Y2PBrCl2 (space group Pmmm) was studied in BLYP (remark: doubtful: it includes the strain energy of another functional's geometry), where its heat of formation equals -1.78 eV per atom.
NbPt3SSe7 (space group P3m1) was studied in DFT-LDA, where its near-Fermi-level density of states (DOS, window half-width ≈ 0.4 eV) equals 0.359 states/eV per atom.
Within GGA-PBE, CsTlPtCl3Br3 (space group R3m) is found to have a frequency of the lowest Γ-point optical mode (negative values denote imaginary frequencies) of 11.49 cm-1 and a direction-averaged optical dielectric constant of 3.683.
trigonal S (space group #152) was studied in PET-MAD-S 1.6 (machine-learned potential) (remark: doubtful: it relaxed to a cell whose proportions differ from the given one's by over 8%), where its VRH shear modulus G equals 4.88 GPa, its E$_{VRH}$ equals 12.67 GPa, its C11 equals 7.21 GPa, its C12 equals 3.44 GPa, its C13 equals 5.73 GPa and its C33 equals 95.03 GPa. Experimentally, S (Fddd) has a Young's modulus of 19.5 GPa. Experimentally, S (amorphous, glassy) has a shear modulus of 2.1 GPa (273 K).
Within optB88-vdW, tetragonal strontium lead titanium oxide (SrPbTi$_{2}$O$_{6}$) (space group #123) (keeping the SrPbSn$_{2}$O$_{6}$ lattice) is found to have a computed energy gap of 1.68 eV. Measurements on Pb0.5Sr0.5TiO3 (alloy) find an optical gap of 3.55 eV (film).
Ta3Nb3C2N4 (space group P-3m1) was studied in rSCAN, where its V/N equals 10.8 Å³/atom.
trigonal ZrSSe (space group #164) (keeping the SnSSe lattice) was studied in PBE+D3(BJ), where its mean NN distance equals 2.637 Å and its average distance from the Zr site to its 6 nearest neighbors equals 2.637 Å.
A two-dimensional (2D) nanosheet of ordered AlTe$_{0.5}$Se$_{0.5}$ was studied in GGA-PBEsol, where its computed minimum direct band gap equals 1.818 eV.
Within GGA-PBEsol, TaNbIr2 (space group P4/mmm) is found to have a heat of formation of -0.57 eV per atom.
InGa2AlO6 (space group R3) was studied in GGA-PBE, where its ε$_{s}$ equals 15.1.
Within GGA-PBE, monoclinic HfTiW$_{2}$N$_{4}$O$_{4}$ (space group #8) (keeping the HfZrW$_{2}$N$_{4}$O$_{4}$ lattice) is found to have a computed minimum direct band gap of 1.616 eV.
beta-cristobalite SiO$_{2}$ (space group #122) was studied in GGA-PBE, where its calculated density equals 2.127 g/cm3, its mean NN distance equals 1.626 Å, its a-axis length equals 5.042 Å, its length of lattice vector c equals 7.383 Å and its average distance from the O site to its 2 nearest neighbors equals 1.626 Å. Experiment gives it a = 5.07, c = 7.17 Å (β-cristobalite). Experiment gives SiO2 (amorphous, fused quartz fiber) a density of 2.2 g/cm³.